Simulation summary

sinoite (disilicon dinitride oxide), chromium diffusing interstitially, path: the lowest for long-range travel along one line, charge +2; r²SCAN (remark: a rival form or path lies close; the supercell may bias an open shell's anisotropy; not checked against measurements); lowest eigenvalue of the saddle-point elastic dipole tensor relative to the orientation-averaged ground state (positive for lattice expansion) -2.6 eV; ΔP2 (ΔP1 ≤ ΔP2 ≤ ΔP3), principal values of the saddle-point elastic dipole minus the orientation-averaged ground-state dipole, positive = expansive 1.1 eV; maximum eigenvalue of the elastic dipole difference P_saddle − ⟨Pgs⟩, with ⟨ ⟩ the average over orientations (positive = expansive) 1.6 eV
rhombohedral lanthanum aluminate, beryllium diffusing interstitially, path: the lowest for long-range travel, charge +2; r²SCAN (remark: rough, as the host's stress is far from linear; a rival form or path lies close; not checked against measurements); lowest eigenvalue of the saddle-point elastic dipole tensor relative to the orientation-averaged ground state (positive for lattice expansion) -11.9 eV; ΔP2 (ΔP1 ≤ ΔP2 ≤ ΔP3), principal values of the saddle-point elastic dipole minus the orientation-averaged ground-state dipole, positive = expansive -0.9 eV; maximum eigenvalue of the elastic dipole difference P_saddle − ⟨Pgs⟩, with ⟨ ⟩ the average over orientations (positive = expansive) 20.4 eV
monoclinic zirconia, palladium diffusing interstitially, path: the lowest for long-range travel within one plane, charge +2; r²SCAN (remark: not checked against measurements); lowest eigenvalue of the saddle-point elastic dipole tensor relative to the orientation-averaged ground state (positive for lattice expansion) -5.8 eV; ΔP2 (ΔP1 ≤ ΔP2 ≤ ΔP3), principal values of the saddle-point elastic dipole minus the orientation-averaged ground-state dipole, positive = expansive 10.9 eV; maximum eigenvalue of the elastic dipole difference P_saddle − ⟨Pgs⟩, with ⟨ ⟩ the average over orientations (positive = expansive) 30.7 eV
alpha-alumina, palladium diffusing interstitially, path: the lowest for long-range travel, charge +2; HSE06 (remark: a change of spin could lower the barrier; the supercell may bias an open shell's anisotropy; not checked against measurements); lowest eigenvalue of the saddle-point elastic dipole tensor relative to the orientation-averaged ground state (positive for lattice expansion) -3.6 eV; ΔP2 (ΔP1 ≤ ΔP2 ≤ ΔP3), principal values of the saddle-point elastic dipole minus the orientation-averaged ground-state dipole, positive = expansive 7.6 eV; maximum eigenvalue of the elastic dipole difference P_saddle − ⟨Pgs⟩, with ⟨ ⟩ the average over orientations (positive = expansive) 17.4 eV
gallium phosphide (GaP), chromium diffusing interstitially, path: the lowest for long-range travel, charge +1; PBEsol (remark: not checked against measurements); lowest eigenvalue of the saddle-point elastic dipole tensor relative to the orientation-averaged ground state (positive for lattice expansion) 1.0 eV; ΔP2 (ΔP1 ≤ ΔP2 ≤ ΔP3), principal values of the saddle-point elastic dipole minus the orientation-averaged ground-state dipole, positive = expansive 4.3 eV; maximum eigenvalue of the elastic dipole difference P_saddle − ⟨Pgs⟩, with ⟨ ⟩ the average over orientations (positive = expansive) 4.3 eV